First-principles data

We ran r2SCAN+rVV10 on ZrCl2 [P-1, #2] and found that its nearest-neighbour bond length d(Zr–Cl) is 2.48 Å.
When TiRhP [Pnma, #62] is calculated with r²SCAN, the nearest-neighbour bond length d(Rh–P) is 2.33 Å and the nearest-neighbour bond length d(Ti–P) is 2.57 Å.
We ran r2SCAN+rVV10 on C10H6CuN4NiS4 [P42/mmc, #131] and found that its nearest-neighbour bond length d(C–H) is 1.07 Å, its nearest-neighbour bond length d(C–N) is 1.33 Å, its nearest-neighbour bond length d(C–S) is 1.71 Å, its nearest-neighbour bond length d(Cu–N) is 2.01 Å and its nearest-neighbour bond length d(Ni–S) is 2.15 Å.
We ran r2SCAN+rVV10 on C5H6Br2N2O2 [Pnma, #62] and found that its nearest-neighbour bond length d(C–H) is 1.09 Å, its nearest-neighbour bond length d(C–O) is 1.21 Å, its nearest-neighbour bond length d(C–N) is 1.35 Å and its nearest-neighbour bond length d(N–Br) is 1.84 Å.
We ran r2SCAN+U+rVV10 on CsSrMnI6 [P1, #1] and found that its nearest-neighbour bond length d(Mn–I) is 2.68 Å, its closest I–I contact distance is 2.93 Å, its nearest-neighbour bond length d(Sr–I) is 3.23 Å and its nearest-neighbour bond length d(Cs–I) is 3.82 Å.
When Sr3EuHf4O12 [Pm, #6] is calculated with r²SCAN, the nearest-neighbour bond length d(Hf–O) is 2.08 Å, the nearest-neighbour bond length d(Eu–O) is 2.51 Å and the nearest-neighbour bond length d(Sr–O) is 2.52 Å.
We ran r2SCAN+U on LiTi3O6 [Cm] and found that its nearest-neighbour bond length d(Ti–O) is 1.83 Å and its nearest-neighbour bond length d(Li–O) is 1.85 Å.
When Ac3Cu2AlO9 [P-3m1] is calculated with r²SCAN, the nearest-neighbour bond length d(Al–O) is 1.91 Å, the nearest-neighbour bond length d(Cu–O) is 1.96 Å and the nearest-neighbour bond length d(Ac–O) is 2.75 Å.
We ran r²SCAN on Sc3RuRh2Ge3 [Amm2, #38] and found that its nearest-neighbour bond length d(Rh–Ge) is 2.49 Å, its nearest-neighbour bond length d(Ru–Ge) is 2.49 Å and its nearest-neighbour bond length d(Sc–Ge) is 2.75 Å.
We ran r2SCAN+U on Mg3Fe3(PO4)4 [P1, #1] and found that its nearest-neighbour bond length d(P–O) is 1.53 Å, its nearest-neighbour bond length d(Mg–O) is 1.97 Å and its nearest-neighbour bond length d(Fe–O) is 1.99 Å.
We ran r²SCAN on RbCaCuH4 [P21/m, #11] and found that its nearest-neighbour bond length d(Cu–H) is 1.61 Å, its nearest-neighbour bond length d(Ca–H) is 2.38 Å and its nearest-neighbour bond length d(Rb–H) is 2.82 Å.
When ScAlSi [P-62m, #189] is calculated with r²SCAN, the nearest-neighbour bond length d(Al–Si) is 2.55 Å and the nearest-neighbour bond length d(Sc–Si) is 2.64 Å.
We ran r2SCAN+rVV10 on Cs3PaSn2S6 [C2/m, #12] and found that its nearest-neighbour bond length d(Pa–S) is 2.67 Å, its nearest-neighbour bond length d(Sn–S) is 2.91 Å and its nearest-neighbour bond length d(Cs–S) is 3.42 Å.
When AgTi4Se8 [R-3m, #166] is calculated with r²SCAN, the nearest-neighbour bond length d(Ti–Se) is 2.56 Å and the nearest-neighbour bond length d(Ag–Se) is 2.82 Å.
When BaSrH2F6 [C2/c] is calculated with r²SCAN, the nearest-neighbour bond length d(H–F) is 1.05 Å, the nearest-neighbour bond length d(Sr–F) is 2.48 Å and the nearest-neighbour bond length d(Ba–F) is 2.60 Å.
When NbBr2Cl2 [Immm, #71] is calculated with r2SCAN+rVV10, the nearest-neighbour bond length d(Nb–Cl) is 2.31 Å and the nearest-neighbour bond length d(Nb–Br) is 2.57 Å.
We ran r2SCAN+rVV10 on C9H24Ga2N2 [P2/c, #13] and found that its nearest-neighbour bond length d(H–C) is 1.09 Å, its nearest-neighbour bond length d(N–C) is 1.47 Å and its nearest-neighbour bond length d(Ga–C) is 1.97 Å.
We ran r²SCAN on Sr2Pd2Si [Fdd2, #43] and found that its nearest-neighbour bond length d(Pd–Si) is 2.48 Å and its nearest-neighbour bond length d(Sr–Pd) is 3.12 Å.
When Ca4Nb2O9 [P-1, #2] is calculated with r²SCAN, the nearest-neighbour bond length d(Nb–O) is 1.88 Å and the nearest-neighbour bond length d(Ca–O) is 2.26 Å.
When Sr4HfO6 [R-3c, #167] is calculated with r²SCAN, the nearest-neighbour bond length d(Hf–O) is 2.10 Å and the nearest-neighbour bond length d(Sr–O) is 2.48 Å.
When KMgNiCl6 [C2] is calculated with r2SCAN+U+rVV10, the nearest-neighbour bond length d(Ni–Cl) is 2.25 Å, the nearest-neighbour bond length d(Mg–Cl) is 2.41 Å and the nearest-neighbour bond length d(K–Cl) is 3.06 Å.
We ran r²SCAN on Ba2CuGeSi2 [Fmmm] and found that its nearest-neighbour bond length d(Cu–Si) is 2.37 Å, its nearest-neighbour bond length d(Ge–Si) is 2.48 Å and its nearest-neighbour bond length d(Ba–Ge) is 3.45 Å.
We ran r²SCAN on Sc2NiP [Amm2, #38] and found that its nearest-neighbour bond length d(Ni–P) is 2.36 Å, its nearest-neighbour bond length d(Sc–Ni) is 2.70 Å and its nearest-neighbour bond length d(Sc–P) is 2.71 Å.
When MgNb2Co3Sb3 [Cc, #9] is calculated with r²SCAN, the nearest-neighbour bond length d(Nb–Co) is 2.46 Å, the nearest-neighbour bond length d(Co–Sb) is 2.51 Å and the nearest-neighbour bond length d(Mg–Co) is 2.65 Å.
We ran r²SCAN on Sc5CBi2Sb [P4/mmm, #123] and found that its nearest-neighbour bond length d(Sc–C) is 2.21 Å, its nearest-neighbour bond length d(Sc–Sb) is 2.91 Å and its nearest-neighbour bond length d(Sc–Bi) is 3.02 Å.
When PdZn2 [Cmm2, #35] is calculated with r²SCAN, the nearest-neighbour bond length d(Pd–Zn) is 2.54 Å and the closest Zn–Zn contact distance is 2.62 Å.
We ran r²SCAN on La2In2Ge [Cmcm, #63] and found that its nearest-neighbour bond length d(In–Ge) is 2.72 Å, its closest In–In contact distance is 2.76 Å, its nearest-neighbour bond length d(La–Ge) is 3.17 Å and its nearest-neighbour bond length d(La–In) is 3.34 Å.
We ran r2SCAN+rVV10 on C12H10Ho2O16 [P-1, #2] and found that its nearest-neighbour bond length d(H–O) is 0.97 Å, its nearest-neighbour bond length d(H–C) is 1.09 Å, its nearest-neighbour bond length d(C–O) is 1.24 Å, its closest C–C contact distance is 1.39 Å and its nearest-neighbour bond length d(Ho–O) is 2.27 Å.
We ran r2SCAN+rVV10 on Sr2GeSe4 [P21, #4] and found that its nearest-neighbour bond length d(Ge–Se) is 2.35 Å and its nearest-neighbour bond length d(Sr–Se) is 3.11 Å.
When PaOCl [C2/m, #12] is calculated with r2SCAN+rVV10, the nearest-neighbour bond length d(Pa–O) is 2.28 Å and the nearest-neighbour bond length d(Pa–Cl) is 2.93 Å.
We ran r²SCAN on TaRhPt2 [I4/mmm, #139] and found that its closest Pt–Pt contact distance is 2.75 Å and its nearest-neighbour bond length d(Ta–Rh) is 2.75 Å.
When MgHf2Mn [P4/mmm, #123] is calculated with r²SCAN, the nearest-neighbour bond length d(Hf–Mn) is 2.72 Å and the nearest-neighbour bond length d(Mg–Hf) is 3.11 Å.